Computed values

Formula & Space group & Case & Theory & Frequency of the lowest Γ-point optical mode (negative values denote imaginary frequencies) [1/cm] \\
\hline
ZnSiN2 (zinc silicon nitride) & R3m, No. 160 & - & DFT (PBEsol) & 163.5 \\
B2 AuMg & - & uniaxial strain ∥ [001]: -2.4% & EAM (force field) & 246.0 \\